r²SCAN with spin-orbit coupling run on wurtzite BeTe (P63mc) finished: r²SCAN valence-band split-off gap Δ_so = 0.943 eV, r2SCAN spin splitting at the valence band maximum = 0.000 meV, r2SCAN k-linear spin-splitting coefficient at the VBM = 0.00 eV Å, Rashba contribution to the spin texture at the valence band edge (r2SCAN) = 0.00 %, r2SCAN spin splitting at the conduction band minimum = 0.000 meV
r²SCAN with spin-orbit coupling run on CaMgS2 (R-3m) finished: r²SCAN valence-band split-off gap Δ_so = 0.090 eV, r2SCAN spin splitting at the valence band maximum = 0.000 meV, r2SCAN k-linear spin-splitting coefficient at the VBM = 0.00 eV Å, Rashba contribution to the spin texture at the valence band edge (r2SCAN) = 0.00 %, r2SCAN spin splitting at the conduction band minimum = 0.000 meV